Simulation summary

compound; symmetry; system; method; V/N [Å³/atom]
Eu2ZnGa6Pb4; I4/mmm; -; PBE+U; 26.2
cubic antiperovskite Ba3NBi; -; -; revTPSS; 34.6
W2MoN3; P3m1, no. 156; -; AM05; 11.5
CaSc2Sn2; P4mm; at 4 GPa; PET-MAD-S 1.6 (machine-learned potential); 31.7